DFT results

crystal	space group	method	remark	ω_max(Γ) [cm-1]
TaNbAs2	Imm2	PET-OMat-S (machine-learned potential)	without LO-TO splitting	271